Q: What does HSE give for GaAlO3 (space group R32)?
A: The volume is 9.0 Å³ per atom.